DFT results

Calculations on monoclinic ScHf8TiN12 (space group P2/m) with r2SCAN meta-GGA yield a V/N of 12.3 Å3/atom. With r2SCAN meta-GGA, we obtain for Ag3SbO4 (space group P4122) a V/N of 13.9 Å3/atom.